Calculated properties

Within DFT-r2SCAN, MgCuPtAl (space group F$\bar{4}$3m) is found to have a λ of 0.365 and a mean free path l$_{e}$ of conduction electrons at room temperature of 15.91 nm.
Within r²SCAN+D3(BJ), AgNCO (space group Cmcm) (-0.8% biaxial strain in the (010) plane) (remark: without LO-TO splitting) is found to have a top zone-centre optical mode of 2186 1/cm.
Within SevenNet-l3i5 (machine-learned potential), La$_{2}$PtRhP$_{2}$ (space group P$\bar{6}$m2) is found to have a minimum optical phonon frequency ω$_{min}$ at the Γ point (imaginary modes negative) of 55.40 1/cm.
Within DFT-PBEsol, Y$_{2}$Ag$_{2}$SeS$_{3}$ (space group Cm) is found to have a longitudinal wave velocity of the polycrystalline aggregate of 4.079 km s⁻¹, a v$_{t}$ (polycrystal) of 2.065 km s⁻¹ and a θ$_{D}$ from elastic constants of 242.1 K.
Within BEEF-vdW, PdAuIn2 (space group Fm-3m) (on the lattice of PdNiIn2) (remark: without LO-TO splitting) is found to have a top zone-centre optical mode of 153 1/cm.
Hf$_{3}$PtSe$_{8}$ (space group P$\bar{3}$m1) (-0.8% biaxial strain in the (0001) plane) was studied in rVV10, where its energy relative to the unstrained structure equals 1.377 meV/atom and its mean in-plane stress σ$_{∥}$ (positive = tensile) equals -1.120 GPa.
TaSi$_{3}$C$_{4}$ (space group P3m1) was studied in MS-PBEl, where its density of electronic states g(E) within roughly 0.2 eV on either side of the Fermi level equals 0.301 states/eV per atom.
Ba4Hf3O10 (space group I4/mmm) was studied in DFT-PBEsol, where its average electron effective mass equals 0.49 mₑ.